Ti₂Ni₉Ge in P4/mmm
functional: r²SCAN
Re(ε) at 633 nm: -8.3
imaginary part of the dielectric constant at a wavelength of 633 nm: 34

Sc₃Pt in Pnma
functional: r²SCAN
Re(ε) at 633 nm: -1.6
imaginary part of the dielectric constant at a wavelength of 633 nm: 20

TiPt₉Ga₂ in P4/mmm
functional: r²SCAN
Re(ε) at 633 nm: 14
imaginary part of the dielectric constant at a wavelength of 633 nm: 39

MoCrPt₆ in P4/mmm
functional: r²SCAN
Re(ε) at 633 nm: -1.8
imaginary part of the dielectric constant at a wavelength of 633 nm: 30